DFT results

tetragonal Cu<sub>3</sub>Pt<sub>2</sub> [I4/mmm] | PET-MAD-S 1.6 (machine-learned potential) | bulk modulus: 180 GPa
trigonal Mg<sub>5</sub>Se<sub>5</sub>TeZn [P3] | PET-OMat-S (machine-learned potential) | bulk modulus: 44 GPa
trigonal Fe<sub>2</sub>In<sub>3</sub> [P-3m1] | DFT-LDA | bulk modulus: 103 GPa
Cs2GeCl5Br [I4mm] | DFT (PBEsol) | bulk modulus: 12 GPa